First-principles data

Formula; Space group; Method; Result; expt.
Hf4Ir3Pd; Pm; r2SCAN; "mean Bader basin volume (Hf) 13.2 Å³; mean Bader basin volume (Ir) 23.7 Å³; mean Bader basin volume (Pd) 20.7 Å³"; -
tetragonal TiFeSbO6; P42nm; r2SCAN+U; distance to the next valence band of its spin 0.29 eV; -
rhombohedral CsClF6; R-3m; r2SCAN; computed band gap 3.50 eV; -
cubic Rh7Ca4Sb6; Im-3m; r2SCAN; states at the Fermi level 0.38 per eV per atom; -
tetragonal ordered TiIn0.2Al0.8; P4/mmm; r2SCAN; "field gradient Vzz (In) -11.9 ×10²¹ V/m²; field gradient's asymmetry (In) 0.00; quadrupole coupling size (In) 222 MHz; highest NQR line (In) 37.0 MHz"; -
monoclinic InYCl4; C2/c; r2SCAN+rVV10; "hole mass (at 19° from c) 1.2 m_e; hole mass (along b) 4.6 m_e; hole mass (at 19° from the normal to the bc plane) 7.2 m_e"; -
trigonal ordered Rb0.5K1.5MoO4; P-3m1; r2SCAN; volume 19.9 Å³ per atom; -
CsKPtP2; Cmcm; r2SCAN+rVV10; "electrons per atom (filled shells, P 3p) 3.9; band centre from the valence band top (filled shells, P 3p) -3.26 eV"; -
monoclinic Hf4PS5; C2/m; r2SCAN; elastic constant (C46) -12.3 GPa; -
hexagonal CuPd4La; P-6m2; r2SCAN; "elastic constant (C11) 198 GPa; elastic constant (C12) 111 GPa; elastic constant (C13) 88.5 GPa; elastic constant (C33) 246 GPa; elastic constant (C44) 35.9 GPa"; -
tetragonal AlW2V; P42/mmc; r2SCAN; resistivity times mean free path along worst axis 33.8 ×10⁻¹⁶ Ω m²; -
w-boron nitride; P63mc; r2SCAN; bulk modulus 392 GPa; bulk modulus 400 GPa (wurtzite, 300 K)
orthorhombic Cs2C3HO3N3·2H2O; Imm2; HSE06; "computed least direct gap 6.25 eV; computed band gap with spin-orbit coupling 5.97 eV"; -
monoclinic CuAs2; P21/c; r2SCAN; "field gradient Vzz (Cu) 3.73 ×10²¹ V/m²; field gradient's asymmetry (Cu) 0.44; quadrupole coupling size (Cu) 19.8 MHz; highest NQR line (Cu) 10.2 MHz"; -
orthorhombic Ga4AgPtY2; Amm2; r2SCAN; "nearest neighbours (Ga–Ga) 2.55 Å; nearest neighbours (Pt–Ga) 2.66 Å; nearest neighbours (Ag–Ga) 2.69 Å; nearest neighbours (Y–Pt) 2.96 Å; nearest neighbours (Y–Ag) 2.98 Å"; -
tetragonal VP2H8Br6; I4/m; r2SCAN+rVV10; "hole mass (in the ab plane) 8.6 m_e; hole mass (along c) 4.5 m_e"; -